Simulation summary

Compound & Symmetry & Case & expt. & Functional & Remark & Result \\
\hline
SrCaSi & F$\bar{4}$3m & (110) slab, t$_{film}$ = 5.2 Å & - & MS-PBEl & - & ionization potential (IP) 2.7 eV \\
TaWMo$_2$Se$_8$ & Imm2 & Sc$_{\mathrm{Mo}}$, 1 out of 4 & - & rMS-RPBEl & doubtful: it includes the strain energy of another functional's geometry & substitutional energy 0.1 eV \\
HfIrIn & P$\bar{6}$2m & (10$\bar{1}$0) slab, t$_{film}$ = 8.8 Å & - & HSEsol & - & calculated energy band gap 0.0 eV \\
Nb$_3$Au$_2$ & I4/mmm & Cr$_{\mathrm{Au}}$, 1 out of 10 & - & r2SCAN & - & cell length a 3.393 Å; lattice parameter c 15.33 Å; average of the 14 shortest interatomic distances from the doping site 3.023 Å; relative change in volume per atom -0.231 % \\
Cu2SiS3 & Cmc21 & (110) surface, 10.9 Å film & - & r2SCAN+D4 & - & specific surface energy 0.6 J/m² \\
NbWMoS6 & P3m1 & neutral S interstitial, 36-atom cell & - & r2SCAN+D3(BJ) & doubtful: the cell, or its vacuum, may be too small for this result & DOS near E$_F$ (about ±0.4 eV) 0.285 states/eV per atom \\
BaTeS$_3$ & Pnma & (001) slab, t$_{film}$ = 5.5 Å & - & WC & - & ionization potential (IP) 4.5 eV \\
diplatinum silicide (Pt$_2$Si) & P31m & Sc$_{\mathrm{Pt}}$ (4-fold site), 1 out of 18 & - & rev-vdW-DF2 & - & DOS near E$_F$ (about ±0.4 eV) 0.251 states/eV per atom \\
AuIn & P6$_3$/mmc & Pb$_{\mathrm{In}}$, 1 out of 16 & - & optB88-vdW & doubtful: it includes the strain energy of another functional's geometry & substitutional energy 0.4 eV \\
FePt$_2$Zn & P4/mmm & Cr$_{\mathrm{Fe}}$, 1 out of 8 & - & PBEsol & doubtful & substitutional energy -0.1 eV \\
YSc$_2$N$_3$ & P2$_1$/m & - & - & LDA & - & calculated energy band gap 0.0 eV \\
fluorite-type platinum dialuminide & Fm$\bar{3}$m & Mo$_{\mathrm{Pt}}$, 1 out of 16 & - & r2SCAN & - & substitutional energy 4.7 eV \\
CdBeHg$_2$Te$_4$ & I$\bar{4}$2m & - & - & WC & - & direction-averaged hole mass m$_h$ (harmonic mean) 0.082 m_0 \\
scheelite-type lutetium phosphate & - & Li$_{\mathrm{i}}^{×}$, cell size N$_{atoms}$ = 24 & undoped LuPO4 (I41/amd): band gap 8.27 eV (approximate) & HSE06 & - & calculated maximum bandgap in the neighbourhood of the Fermi energy 7.306 eV; calculated gap between the highest occupied and lowest unoccupied levels 0.160 eV; total magnetic moment per cell 1 μB; largest local spin magnetic moment μ$_{spin}$ 0.285 μB \\
Mn$_2$TiSe$_4$ & Cm & (010) slab, t$_{film}$ = 3.5 Å & - & PBEsol & - & ionization potential (IP) 5.4 eV \\
Mn$_2$Sn$_3$Pb & Fmm2 & - & - & PBEsol & - & atomic volume 20 Å³ per atom \\